DFT results

tetragonal GaSc₂Te in I4₁/amd, no. 141 / r²SCAN / net magnetic moment: 0.00 μB/atom
tetragonal Sn₂CaSrSe₂S₂ in I4/mmm, no. 139 / r²SCAN / net magnetic moment: 0.00 μB/atom
ReAlSi in I41/amd / r²SCAN / net magnetic moment: 0.00 μB/atom
orthorhombic Bi₂Ba₅S₂ in Cmc2₁, no. 36 / r2SCAN+rVV10 / net magnetic moment: 0.00 μB/atom
tetragonal Ga₂MgGeP₄ in I-4, no. 82 / r²SCAN / net magnetic moment: 0.00 μB/atom
hexagonal AlAuTi in P6₃/mmc, no. 194 / r²SCAN / net magnetic moment: 0.00 μB/atom
SrY15In15SiO48 in P1 / HSE / net magnetic moment: 0.00 μB/atom
orthorhombic TiTh₂N₄ in Cmce, no. 64 / r²SCAN / net magnetic moment: 0.00 μB/atom